DFT results

unpassivated, adsorbate-free Ge(001) surface, 2×1, reaction GeH4(g) → GeH3* + H* (dissociative adsorption) at neighbouring atoms of two dimers in one row (bare Ge and bare Ge), 2.56 nm² simulation cell; r2SCAN+rVV10; d(Ge–Ge) at the TS (bond formed) 2.93 Å; R(H-Ge) in the transition-state geometry, new bond 1.76 Å; R(Ge-H) in the transition-state geometry, bond broken 1.81 Å; lower bound on the imaginary frequency of the transition state 328 cm-1